Calculated properties

1. isolated neutral Ne–Cd diatomic system, lowest electronic state found, head-on collision, by centre-of-mass energy: scalar-relativistic CCSD(T) (remark: not checked against measurements) distance of closest approach r0 at E = 1 eV 2.136 Å, distance of closest approach r0 at E = 3 eV 1.807 Å, distance of closest approach r0 at E = 10 eV 1.495 Å, distance of closest approach r0 at E = 30 eV 1.241 Å, distance of closest approach r0 at E = 100 eV 0.965 Å, distance of closest approach r0 at E = 300 eV 0.714 Å
2. isolated neutral Nb–Mo diatomic system, lowest electronic state found, head-on collision, by centre-of-mass energy: scalar-relativistic LDA (remark: not checked against measurements) distance of closest approach r0 at E = 1 eV 1.550 Å, distance of closest approach r0 at E = 3 eV 1.519 Å, distance of closest approach r0 at E = 10 eV 1.437 Å, distance of closest approach r0 at E = 30 eV 1.305 Å, distance of closest approach r0 at E = 100 eV 1.103 Å, distance of closest approach r0 at E = 300 eV 0.899 Å
3. isolated neutral Co–Pd diatomic system, lowest electronic state found, head-on collision, by centre-of-mass energy: scalar-relativistic PBE0 (remark: not checked against measurements) distance of closest approach r0 at E = 1 eV 1.781 Å, distance of closest approach r0 at E = 3 eV 1.681 Å, distance of closest approach r0 at E = 10 eV 1.501 Å, distance of closest approach r0 at E = 30 eV 1.289 Å, distance of closest approach r0 at E = 100 eV 1.037 Å, distance of closest approach r0 at E = 300 eV 0.813 Å
4. isolated neutral C–Ga diatomic system, lowest electronic state found, head-on collision, by centre-of-mass energy: scalar-relativistic CCSD(T) (remark: not checked against measurements) distance of closest approach r0 at E = 1000 eV 0.3598 Å, distance of closest approach r0 at E = 3000 eV 0.2198 Å